Fr₂Te₂Se₃ (space group C2/m, monoclinic) by r²SCAN+rVV10 → calculated band gap Eg 0.00 eV